Q: What does RPBE give for Cd$_{6}$S$_{5}$Se [Cm] (+1% biaxial strain in the (001) plane)?
A: The energy relative to the unstrained structure is 1.074 meV atom⁻¹ and the half-trace of the in-plane stress tensor (compression negative) is 0.626 GPa.

Task: estimate the DFT-PBEsol result for NbSiC$_{2}$ [R3m].
Answer: cell length a 3.185 angstrom, lattice constant c 16.59 angstrom, ρ 4.957 g/cm³ and average distance from each atom to its closest neighbor 1.954 angstrom